Simulation summary

Formula; Method; Remark; Thermochemical threshold energy at 0 K [eV]
gas-phase ion-pair formation e⁻ + Mo(SiMe3)F5 → MoF5⁻ + SiMe3⁺ + e⁻; ωB97M-V//ωB97X-D3(BJ); "not checked against measurements; the neutral has a lower form"; 4.28